DFT results

r²SCAN gives Zn substituting for Li in AgLiTcCl6 [R3] (1 in 4) (remark: doubtful: it includes the strain energy of another functional's geometry) a substitution energy E_sub of 1.1 eV.

SevenNet-l3i5 (machine-learned potential) predicts that Ge1 N4 Si2 [P21/m] has a mixing energy relative to Si3N4 and Ge3N4 in the P63/m structure of 15.51 meV atom⁻¹.

HSE06@PBE predicts that hafnium orthosilicate [Fmmm] has a calculated bandgap energy of 5.9 eV. In experiments on HfSiO4 (amorphous), the band gap is 6.0 eV.

PBE+D3(BJ) gives I4 Pb1 Sn1 [P2/m] an electron effective mass m* of 0.31 m0.